Within PET-MAD-S 1.6 (machine-learned potential), Li2InAlSeS3 [#1] (biaxial ε∥ = +1.6%, (001) plane) is found to have a strain energy per atom of 1.494 meV per atom and an avg. in-plane stress (+ = tension) of 0.660 GPa.
c-boron monophosphide (-1.6% axial strain in the [001] direction) was studied in PET-MAD-S 1.6 (machine-learned potential), where its strain energy per atom equals 2.731 meV per atom and its axial stress under uniaxial loading (tensile positive) equals -4.680 GPa.
Within PBEsol, delafossite silver aluminium oxide [#166] (biaxial ε∥ = +1.5%, (10-10) plane) is found to have a strain energy per atom of 5.993 meV per atom and an avg. in-plane stress (+ = tension) of 5.969 GPa.
Ga2S2Te [#9] (+1.5% axial strain in the [100] direction) was studied in r2SCAN, where its strain energy per atom equals 0.889 meV per atom and its axial stress under uniaxial loading (tensile positive) equals 0.717 GPa.
Within LDA, 4H-carborundum (+1.6% axial strain in the [11-20] direction) is found to have a strain energy per atom of 3.744 meV per atom and an axial stress under uniaxial loading (tensile positive) of 7.396 GPa.
ordered Sc0.5Al0.5N [#141] (biaxial ε∥ = -3%, (110) plane) was studied in PET-OMat-S (machine-learned potential), where its strain energy per atom equals 31.41 meV per atom and its avg. in-plane stress (+ = tension) equals -17.26 GPa.
Within r2SCAN+D4, Na3TeF [#221] (+2.4% axial strain in the [111] direction) is found to have a strain energy per atom of 2.007 meV per atom and an axial stress under uniaxial loading (tensile positive) of 1.315 GPa.
NaCl-type stannous selenide (+2.4% axial strain in the [110] direction) was studied in HSE12s, where its strain energy per atom equals 2.898 meV per atom and its axial stress under uniaxial loading (tensile positive) equals 1.448 GPa.
CaMg2Sb2 [#164] (+1.5% strain along [11-20], no Poisson relaxation) was studied in r2SCAN, where its strain energy per atom equals 1.660 meV per atom and its axial stress under uniaxial loading (tensile positive) equals 1.258 GPa.
Mg2HgZn2Te5 [R3m] (+2.25% shear strain between [0001] and [11-20]) was studied in PBEsol, where its strain energy per atom equals 0.608 meV per atom and its shearing stress equals 0.275 GPa.
YScV2O8 [#82] (biaxial ε∥ = +1.5%, (001) plane) was studied in MS-PBEl, where its strain energy per atom equals 3.827 meV per atom and its avg. in-plane stress (+ = tension) equals 3.836 GPa.
Within SevenNet-l3i5 (machine-learned potential), Sc2Ni2Si [Immm] (-1.5% biaxial strain in the (001) plane) is found to have a strain energy per atom of 5.435 meV per atom and an avg. in-plane stress (+ = tension) of -3.826 GPa.
Cu2TeBr6 [#148] (-1.2% axial strain in the [1-100] direction) was studied in rev-vdW-DF2, where its strain energy per atom equals 0.476 meV per atom and its axial stress under uniaxial loading (tensile positive) equals -0.419 GPa.
indium(II) sulfide (InS) [#166] (biaxial ε∥ = -2%, (0001) plane) was studied in r2SCAN+D3(BJ), where its strain energy per atom equals 7.019 meV per atom and its avg. in-plane stress (+ = tension) equals -2.139 GPa.
Cu3Au-type VIr3 (+3% axial strain in the [001] direction) was studied in optB88-vdW (remark: doubtful), where its strain energy per atom equals 15.12 meV per atom.
AlBAs2 [P-4m2] (-1% biaxial strain in the (001) plane) was studied in TM, where its strain energy per atom equals 2.016 meV per atom and its avg. in-plane stress (+ = tension) equals -1.821 GPa.
Within PET-OMat-S (machine-learned potential), TaCoRh [#12] (-1.5% (001) biaxial strain, out-of-plane dimension fixed) is found to have a strain energy per atom of 11.38 meV per atom and an avg. in-plane stress (+ = tension) of -8.907 GPa.
Na2PbHgCl6 [#146] (-0.75% axial strain in the [1-100] direction) was studied in PBEsol, where its strain energy per atom equals 0.088 meV per atom and its axial stress under uniaxial loading (tensile positive) equals -0.142 GPa.
tin monocarbide (SnC) [#156] (biaxial ε∥ = +0.8%, (0001) plane) was studied in PBEsol, where its strain energy per atom equals 2.056 meV per atom and its avg. in-plane stress (+ = tension) equals 2.550 GPa.
Within PET-OMat-S (machine-learned potential), MnOsAl [#129] (+2% axial strain in the [100] direction) is found to have a strain energy per atom of 3.721 meV per atom and an axial stress under uniaxial loading (tensile positive) of 4.483 GPa.
Si2CSn [#42] (biaxial ε∥ = -3%, (010) plane) was studied in r2SCAN, where its strain energy per atom equals 24.71 meV per atom and its avg. in-plane stress (+ = tension) equals -7.282 GPa.
Within rVV10, Bi2OS2 [#129] ([001]–[100] shear strain: +4.5%) is found to have a strain energy per atom of 1.910 meV per atom and a shearing stress of 0.599 GPa.
GeSi2 [#164] (biaxial ε∥ = +3%, (0001) plane) was studied in Tersoff (force field), where its strain energy per atom equals 22.86 meV per atom and its avg. in-plane stress (+ = tension) equals 5.605 GPa.
Within LDA, ScGaAl2N4 [#156] (-0.5% axial strain in the [0001] direction) is found to have a strain energy per atom of 0.241 meV per atom and an axial stress under uniaxial loading (tensile positive) of -1.224 GPa.